First-principles data

compound, space group, functional, average volume per atom [Å3/atom]
monoclinic ordered Ta0.25Nb0.75O2, P2/m, PBEsol, 12
tetragonal LaNaO6Pb2, I-42m, r2SCAN, 14